Calculations on the point defect Mn_{Cr} (site 2 of 2) in CaCr2Se4 (space group P2/m, No. 10) (site fraction 1/8) with HSE06 yield a calculated maximum bandgap in the neighbourhood of the Fermi energy of 0.718 eV, a calculated occupied-unoccupied gap of 0.000 eV, a M_tot per cell of 25 Bohr magnetons and a maximum local spin moment of 4.192 Bohr magnetons.